Computed values

dicobalt hexacarbonyl tert-butylacetylene adsorbed on bare Ir(111), coverage 0.63 per nm², intact | vdW-DF2 (remark: at best metastable, as a reacted form is lower in r2SCAN+rVV10) | shortest C_ads–Ir_surf bond distance 2.11 angstrom